BeNd2Sb4 in P-4m2
functional: r2SCAN+rVV10
remark: 4f moments left out
net magnetic moment: 0.00 μB/atom

alpha-manganese molybdate
functional: r2SCAN+rVV10
net magnetic moment: 0.00 μB/atom

GeNV3 in Cmcm
functional: GGA-PBEsol
net magnetic moment: 0.00 μB/atom

O5Sc2SeSr3 in P4/mmm
functional: r²SCAN
net magnetic moment: 0.00 μB/atom

Zr3Cu4Ge6 in I4/mmm
functional: r2SCAN+rVV10
net magnetic moment: 0.00 μB/atom

HfIn in P4/mmm
functional: r²SCAN
net magnetic moment: 0.00 μB/atom

SrCu2O2 in I41/amd
functional: r2SCAN+rVV10
net magnetic moment: 0.00 μB/atom

rhombohedral lanthanum oxyfluoride in R-3m
functional: r²SCAN
net magnetic moment: 0.00 μB/atom

Al8BiCd8Sb7Te8 in P1
functional: HSEsol
net magnetic moment: 0.00 μB/atom

Cd2GeSiP4 in I-4
functional: r²SCAN
net magnetic moment: 0.00 μB/atom

Mn3Co4Ga in R-3m
functional: r²SCAN
net magnetic moment: 0.00 μB/atom

Ge3P4 in P-43m
functional: HSE
net magnetic moment: 0.00 μB/atom